Simulation summary

Within r2SCAN meta-GGA, Y2Pt4AgGe3 (P-4m2) is found to have a plasma frequency ω_p of 3.83 eV, a Fermi-surface rms average of v_F of 3.70 ×10⁵ m/s, a ρ_0λ product of 14.1 ×10⁻¹⁶ Ω m², a min. plasma freq. of 3.15 eV, a ħω_p (max) of 4.13 eV and a resistivity–mean free path product along the best axis of 11.8 ×10⁻¹⁶ Ω m².

Sr2TiIrO6 (C2/m) was studied in r2SCAN meta-GGA, where its plasma frequency ω_p equals 2.31 eV, its Fermi-surface rms average of v_F equals 3.03 ×10⁵ m/s, its ρ_0λ product equals 28.9 ×10⁻¹⁶ Ω m², its min. plasma freq. equals 2.30 eV, its ħω_p (max) equals 2.33 eV and its resistivity–mean free path product along the best axis equals 28.8 ×10⁻¹⁶ Ω m².

Within r2SCAN meta-GGA, LaAgAs2 (Fmm2, no. 42) is found to have a plasma frequency ω_p of 3.06 eV, a Fermi-surface rms average of v_F of 6.92 ×10⁵ m/s, a ρ_0λ product of 39.9 ×10⁻¹⁶ Ω m², a min. plasma freq. of 0.69 eV, a ħω_p (max) of 4.85 eV and a resistivity–mean free path product along the best axis of 17.2 ×10⁻¹⁶ Ω m².

Ca2Co6P5 (I4/mmm, no. 139) was studied in r2SCAN meta-GGA, where its plasma frequency ω_p equals 2.80 eV, its Fermi-surface rms average of v_F equals 2.97 ×10⁵ m/s, its ρ_0λ product equals 20.4 ×10⁻¹⁶ Ω m², its min. plasma freq. equals 1.87 eV, its ħω_p (max) equals 3.16 eV and its resistivity–mean free path product along the best axis equals 16.1 ×10⁻¹⁶ Ω m².